Computed values

r2SCAN+rVV10 gives orthorhombic antipolar HfO2 (space group No. 61, Pbca) containing lanthanum on 12.5% of its cation sites and charge-balancing oxygen vacancies on 3.12% of its O sites (epitaxial constraint: polar phase (001), biaxial strain 0%, orientation of lowest energy for this phase, 1 SQS, Hf28La4O62) a mean Bader charge of La of 2.15 e, a mean Bader charge of Hf of 2.72 e and a mean Bader charge of O of -1.37 e.
r2SCAN+rVV10 on rescaled rev-vdW-DF2 geometries predicts that Mg in place of one Al atom 2.9 Å below the Al-terminated NiAl(100) surface (remark: the same calculation in rev-vdW-DF2 missed its lab check on pure metals) has a segregation energy (from the like site 5.7 Å deep, negative if this site is favored) of -0.21 eV.
DD-RSH-CAM gives a N_O center in YAG (YAG) [Ia-3d, No. 230] (remark: the host's gap may be too wide; this method missed its lab check) a transition level above valence band (+4/+3) of 2.69 eV, a transition level below conduction band (+4/+3) of 5.38 eV, a transition level above valence band (+3/0) of 2.95 eV and a transition level below conduction band (+3/0) of 5.13 eV.
DFT-PBEsol predicts that the band of the symmetric C-H stretch of CH2 bonded to C and N (2 modes per cell) at the reacting site after the step O-H* + SiMe3(NEt2) → O-SiMe2(NEt2)* + CH4 on OH-terminated amorphous SiO2 (4.1 OH nm⁻²) (slab model with a cell area of 1.5 nm²) (remark: not checked against measurements; one small patch, and a learned potential made the glass; the product may have lower forms; rough, from few k-points) has an infrared intensity (per cell, summed over both in-plane directions) of 49 km/mol.
transition-state theory on PBEsol with r2SCAN+rVV10's prefactor gives one Sb adatom at the triangular-microfaceted B step of the Au(111) surface (remark: the same calculation in r2SCAN+rVV10 missed its lab check on barriers; the prefactor is assumed, and may be tenfold off) a rate per path of descending the step by exchange (25 °C) of 6.1e+08 s⁻¹, a rate per path of descending the step by exchange (100 °C) of 3.3e+09 s⁻¹, a rate per path of descending the step by exchange (250 °C) of 2.2e+10 s⁻¹ and a rate per path of descending the step by exchange (400 °C) of 6.3e+10 s⁻¹.
PBE0-D3(BJ)/SMD//B3LYP-D4 predicts that the reaction of the OH⁻ anion with Ga(OH)F(H2O)–NHGa(OH)2(H2O) (model compound for GaN) that cleaves the Ga–N linkage in water (3 additional explicit water molecules, 1 M etchant, hydrolysis) (remark: this method missed its lab check; the change with temperature is unreliable; the metal has fewer neighbors than in many solids, so may react far more easily than its film; the metal may hold too few waters; ωB97M-V's barriers on metals are below measured ones; forms with a further bridge, which can be much lower, were left out) has a log10 of the Eyring rate per bond in s⁻¹ (80 °C, 1 mol/L of etchant) of 4.5.
rev-vdW-DF2 predicts that the dissociation of adsorbed CHCCHCHCHO into adsorbed CHCCHCHCO and H on Pt(111) (remark: this method missed its lab check) has an activation barrier from the adsorbed reactant of 0.44 eV and an energy of the transition state relative to the gas-phase reactant of -2.85 eV.
ωB97M-V/SMD//B3LYP-D4 with 12 explicit outer waters gives aqueous [Sn(H3SiO4)2(H2O)2] (seesaw, singlet, ligand bound by 2 O, protonated at O ×6; ligand, in any protonation state: silicate) a total intrinsic atomic orbital charge on the outer waters of 0.22 e.
HISS predicts that V_Si with 2 H atoms added, near the interface of Si2N2O on Si(001) (z = 3.5 Å into Si, with z = 0 at interface 1) (remark: one site in one model; shallow levels aren't counted; includes a wider rearrangement of the stack; a broken-symmetry spin state) has a stable charge with the Fermi level at the VBM of Si of 1 e and a stable charge with the Fermi level at the CBM of Si of 0.00 e.
PBEsol on HSE06 geometries gives a Pd_Zn center in ZnO (zinc oxide) (charge 0, spin 1, about Cs symmetry, nucleus: O with 4 Zn at 1.98 to 2.00 Å, 3.06 Å from the atom with the most spin) an isotropic ¹⁷O hyperfine coupling a of -6.95 MHz, an axial ¹⁷O hyperfine coupling b (A∥ = a + 2b) of -1.33 MHz, a quadrupole coupling eQVzz/h of ¹⁷O of 0.17 MHz and a net spin on the atom (in its Voronoi cell) of 0.020 electrons.
RPBE//r2SCAN+rVV10 gives the reaction H* → H(g) (desorption of a radical) at a surface In atom on otherwise bare InSb(110) (one Sb neighbor left uncapped, A_cell = 1.80 nm²) (remark: not checked against measurements) a desorption energy of 1.37 eV.
DD-r2SCAN + one-dimensional multiphonon theory with HSE06 coupling gives a Ta_i center in corundum (alumina) (total magnetization (μB): 0 for q = +3, 1 for q = +2, metastable minimum for q = +2) (remark: one charge is never the lowest (negative U); it has rearranged away from the named sites; from an extrapolated curve; other routes probably dominate; such values missed their lab check badly, and real capture can be far faster) a direct multiphonon capture cross-section at 300 K (electron capture at charge +3) of 2e-22 cm².
r2SCAN on HSE06 geometries gives a nearest-neighbor Se_As–V_Ga pair in GaAs (gallium arsenide) (charge -1, spin 1/2, about Cs symmetry, nucleus: Ga with 4 As at 2.43 to 2.47 Å, 2.43 Å from the atom with the most spin, mean of 2 alike) (remark: probably depends on the cell's size; the isotropic part lacks core polarization; in a test radical the isotropic part was over 25% off the all-electron value) an isotropic ⁶⁹Ga hyperfine coupling a of -25.3 MHz and an axial ⁶⁹Ga hyperfine coupling b (A∥ = a + 2b) of 1.68 MHz.
DFT-r2SCAN gives a B_i center in Ti2CN [I41/amd, No. 141] (favoured site, nearest neighbours of B being 1 N, 2 C and 1 Ti) a vibrational energy ħω of B in the fixed host (lowest of three modes) of 93 meV, a vibrational energy ħω of B in the fixed host (middle of three modes) of 95 meV and a vibrational energy ħω of B in the fixed host (highest of three modes) of 102 meV.
PBEsol on HSE06 geometries gives a Cu_Si center in beta-silicon carbide (3C polytype, charge -1, spin 1, about C3v symmetry, nucleus: Cu with 4 C at 1.99 to 2.02 Å, part of the defect and with the most spin) (remark: not checked against measurements) a quadrupole coupling eQVzz/h of ⁶³Cu of 59.3 MHz.
DFT-r2SCAN gives an O atom (bonded to 2 In and 2 Zn; 2.67 Å from the defect) at an O vacancy (charge 0; the missing O was bonded to 3 In and 1 Zn; nearest metals In at 2.0 Å, Zn at 2.4 Å, In at 2.5 Å, In at 2.5 Å and In at 3.0 Å) in amorphous oxide with a metal composition of In:Ga:Zn = 1:3:6 (remark: such values missed their lab check; a learned potential made the glass; it may ionize in a larger cell) a quadrupole coupling C_Q of ¹⁷O of -1.86 MHz and a field-gradient asymmetry η of 0.52.